Calculated properties

According to WC, ordered Sr0.75Ca0.25 [Pm-3m, no. 221] (remark: doubtful: it includes the strain energy of another functional's geometry) has a mixing energy relative to Ca and Sr in the Fm-3m structure of 11.27 meV atom⁻¹.